Sc6TeO12 (R-3); r²SCAN with HSE06 band edges (remark: only lower bounds); p-type Fermi-level pinning energy relative to the valence band maximum 1.58 eV; n-type doping limit (E_CBM − EF) 1.68 eV
BiGa₂AlB₄O₁₂ (C2), neutral O monovacancy, Wyckoff position 4c at (0.09, 0.88, 0.37), O-rich limit; r2SCAN; formation energy without structural relaxation 6.23 eV; change in total magnetic moment 0.0 Bohr magnetons
Mg₃BN₃ (P6₃/mmc), N antisite on the B site; r²SCAN with HSE06 band edges; unpaired-spin count for q = +2 0.00; unpaired-spin count for q = +1 1; unpaired-spin count for q = 0 0.00; unpaired-spin count for q = -1 1
Mg6TiO8 (Fm-3m), (100) surface, ending in O over Mg4O2, from the bulk band edges; r2SCAN; conduction band minimum below the vacuum level 1.70 eV
ε-Bi₂O₃, Eu dopant on a Bi site, at the chemical potential limit most favorable to the defect; r²SCAN with HSE06 band edges; E_form at the VBM (q = +2) 1.43 eV; E_form at the VBM (q = +1) 1.29 eV; E_form at the VBM (q = 0) 1.23 eV; E_form at the VBM (q = -1) 3.52 eV; E_form at the VBM (q = -2) 7.18 eV
Ba3Al2As4 (Pnma), (001) surface, ending in Ba over As; r²SCAN+rVV10; change in distance of the outermost Ba atoms from the slab midplane on relaxation -0.28 Å
Pt3Si (C2/m), (11-1) surface, ending in Pt over PtSi; r2SCAN; WF 5.31 eV
NiCeC₂(100) surface (Amm2), top layer half a layer of Ce, then NiC₂; r2SCAN; WF 2.47 eV
InGdO₃ (P6₃cm); r2SCAN; E_above_hull 0.0 meV per atom; crystal binding energy relative to isolated atoms 5.78 eV atom⁻¹; ρ 7.38 g/cm3
ferroelectric orthorhombic HfO₂, Sr dopant on a Hf site neighboring a Sr dopant on a Hf site; HSE06 (remark: the host may rearrange around Sr_Hf–Sr_Hf(+2); shallow levels aren't counted); q_max (most positive stable charge) 2 e
orthorhombic Sb₂S₃, O dopant on a S site, 4c site (0.2, 0.25, 0.31), most favorable growth conditions for this defect; r²SCAN+rVV10 with HSE06 band edges (remark: further charges may be stable); formation energy for EF in the middle of the band gap 0.54 eV
β-Ga₂O₃, Ge dopant on a Ga site neighboring a Zr dopant on a Ga site; HSE06 (remark: shallow levels aren't counted); lowest-energy charge state throughout the bandgap 2 e
CdSiN₂(101) surface (I-42d), top layer half a layer of N, then Cd; r2SCAN; E − E_VBM of occupied surface states 0.34 eV; lowest empty surface level below the bottom of the conduction band 0.26 eV; scalar surface stress ½ Tr f (positive if tensile) -0.1 N/m
Pb₂SO₄F₂ (C2/c), F self-interstitial; r²SCAN with HSE06 band edges (remark: further charges may be stable); (0/−1) thermodynamic transition level above the valence band edge 0.93 eV; (0/−1) thermodynamic transition level below the conduction band edge 4.12 eV
Cu₂Mg₂Sr₃As₄ (P-3m1), Fe dopant on a Mg site; r²SCAN with HSE06 band edges; unpaired-spin count for q = 0 4; unpaired-spin count for q = -1 3
MnTe₂O₅ (Pbcn), neutral Te monovacancy, Te-rich conditions; r²SCAN+U; formation enthalpy 3.61 eV